Simulation summary

Mg₄RhNi in I422, tetragonal by DFT (PBEsol) -> single-crystal elastic constant C44 33.21 GPa, polarization-averaged intraband plasma energy 5.561 eV, ab-plane unscreened plasma frequency 5.999 eV, c-axis Drude plasma frequency 4.560 eV, orientation-averaged ρλ product 11.87 10⁻¹⁶ Ω m², ρλ perpendicular to the c-axis 10.29 10⁻¹⁶ Ω m²